Computed values

r2SCAN gives Sn on Ga's site near the interface of amorphous SiO2 on amorphous InGaZnO4 (0.2 Å into the amorphous InGaZnO4 from interface 1) (remark: one site in one model; shallow levels aren't counted) an equilibrium charge state over the entire bandgap of amorphous InGaZnO4 of 1 e.
TASK predicts that O vacancy in the vicinity of the a-InGaZnO4/a-Al2O3 interface (5.1 Å from interface 2 in a-Al2O3, coordinated by 3 Al) (remark: one site in one model; shallow levels aren't counted; includes a wider rearrangement of the stack; a lower structure may be missing) has an equilibrium charge state over the entire bandgap of amorphous InGaZnO4 of 2 e.
TASK gives interstitial H near the interface of amorphous HfO2 on amorphous InGaZnO4 (5.6 Å into the amorphous HfO2 from interface 2, bonded to 1 O at charge +1, bonded to 2 Hf at charge -1) (remark: one site in one model; shallow levels aren't counted) an equilibrium charge state over the entire bandgap of amorphous InGaZnO4 of 1 e.